Calculated properties

We ran a mean-field microkinetic model on r²SCAN+rVV10//rev-vdW-DF2 (worse than guessing on published processes) on thermal ALD of Cu on Cu(111) from Cu(hfac)(cod), then H2O2 (doses: 10 Pa for 2 s then 100 Pa for 10 s, with 5 s purges, cod: 1,5-cyclooctadiene, hfac: hexafluoroacetylacetonate) (remark: this model missed its lab check; the precursor already loosens a ligand as it lands; the model has no sink for the precursor's carbon, so any that stays limits growth; saturation is unsure, as dense layers rebuild the surface; self-limited growth) and found that its net Cu GPC at 300 °C is 1.6 atoms/nm² and its net Cu GPC at 400 °C is 2.5 atoms/nm².